Calculated properties

Within LAK on r2SCAN geometries, an O atom (neighbours Ga at 1.87 Å (which has 4 O), Zn at 2.10 Å (4 O), In at 2.26 Å (5 O), In at 2.30 Å (4 O); 2.08 Å from the defect) at an O vacancy (charge +1; the missing O was bonded to 2 In and 1 Ga; nearest metals In at 1.7 Å, In at 2.1 Å, Ga at 2.1 Å, Ga at 3.2 Å and Zn at 3.4 Å) in a-InGaZnO (In:Ga:Zn = 2:1:2) (remark: a learned potential made the glass; it may ionize in a larger cell; this form is never the stable one in HSE06) is found to have a net s spin on the atom (in its PAW sphere) of 0.007 electrons and a net p spin on the atom (in its PAW sphere) of 0.059 electrons.